First-principles data

With PBE, we obtain for rhombohedral AlGa3O6 (R3, #146) (-2% biaxial strain in the (0001) plane) a strain normal to the (0001) plane of 1.331 %.

Calculations on orthorhombic WTiO4 (Cmmm, #65) with LDA yield a density of states within about 0.2 eV of the Fermi level of 0.616 states/eV per atom.

Calculations on monoclinic NbCr3C4 (C2/m, #12) (no spin) with r²SCAN yield a density of states within about 0.4 eV of the Fermi level of 0.870 states/eV per atom.

Calculations on hexagonal Hf2Ti2AlN3 (P6_3/mmc, #194) (-2% biaxial strain in the (0001) plane) with r²SCAN yield a density of states within about 0.4 eV of the Fermi level of 0.242 states/eV per atom and a mean in-plane stress, positive in tension of -8.924 GPa.

Calculations on rhombohedral MgZnNI (R3m, #160) with PBE yield an energy of formation of -0.26 eV per atom.

Calculations on InCoO3 (Pm-3m) with r²SCAN yield a computed band gap of 0.00 eV.

Calculations on orthorhombic TaW3S8 (Pmm2, #25) (at 4 GPa) with PBE+D3(BJ) yield a density of states within about 0.4 eV of the Fermi level of 0.217 states/eV per atom.

With rev-vdW-DF2, we obtain for GeZnO2 (P3m1) (remark: doubtful: it includes the strain energy of another functional's geometry) an energy of formation of -1.20 eV per atom.

With GW (G₀W₀@PBE), we obtain for monoclinic TiSi2O6 (C2, #5) a computed band gap of 7.20 eV.

With PBE, we obtain for YLuTa2O8 (P2) (+3% uniaxial strain along [100]) an energy relative to the unstrained cell of 7.462 meV/atom and a uniaxial stress, positive in tension of 6.686 GPa.

With PET-OMat-S (machine-learned potential), we obtain for monoclinic Pt3CoSiGe3 (Pm, #6) a lowest optical phonon at the zone centre (negative if imaginary) of 52.26 cm⁻¹.

With MS2, we obtain for orthorhombic IrNi2Au (Pmmm, #47) (at 4.5 GPa) (remark: doubtful) a net moment of 0.41 μB per atom.

Calculations on GeSiN2O (Cm) (-2.25% biaxial strain in the (100) plane, other dimensions held) with PBEsol yield a mean electron mass of 0.42 electron masses.

With PBE, we obtain for tetragonal K2ZrWO6 (P4/mmm, #123) a computed band gap of 0.00 eV.

Calculations on RbTlO (P4/nmm) with revPBE+D3(BJ) (remark: doubtful: it relaxed to a cell whose proportions differ from the given one's by over 8%) yield a hole mass (harmonic mean over directions) of 4.433 m_e, an elastic constant C11 of 12.43 GPa, an elastic constant C12 of 12.86 GPa, an elastic constant C13 of 0.69 GPa and an elastic constant C33 of 5.11 GPa.

Calculations on TaCrAl10 (P312) with PBEsol yield an energy of formation of -0.13 eV per atom.

Calculations on trigonal Ti2Si3C5 (P3m1, #156) (+2.4% uniaxial strain along [1-100], other dimensions held) with PBE yield a mean distance to the nearest neighbour of 1.941 Å, a shortest distance from C to its first shell of neighbours of 1.874 Å and a longest distance from C to its first shell of neighbours of 2.109 Å.

With LDA, we obtain for wurtzite ZnS (started as wurtzite) (remark: doubtful: it includes the strain energy of another functional's geometry) an energy relative to the Cm structure of 1.93 meV/atom.

With SevenNet-0 (machine-learned potential), we obtain for Ga2AlPAs2 (Pm) (-2% biaxial strain in the (001) plane) a volume of 22.1 Å³ per atom.

With PBE, we obtain for orthorhombic PdNi6CuIn4 (Pmm2, #25) a density of states within about 0.4 eV of the Fermi level of 0.722 states/eV per atom.

With r2SCAN+rVV10, we obtain for rhombohedral CrFeCl3Br3 (R3, #146) a net moment of 0.25 μB per atom.

Calculations on WSe3 (P-421m) (+1.6% biaxial strain in the (001) plane, other dimensions held) with GFN1-xTB (tight binding) (remark: doubtful: it relaxed to a cell whose proportions differ from the given one's by over 8%) yield an energy relative to the unstrained cell of 1.212 meV/atom and a mean in-plane stress, positive in tension of 0.354 GPa.

Calculations on WC-type NbN with LDA (remark: without LO-TO splitting) yield a top optical phonon of 560 cm⁻¹.

Calculations on trigonal RuCoNiSi6 (P3m1, #156) with PBE yield a density of states within about 0.2 eV of the Fermi level of 0.366 states/eV per atom.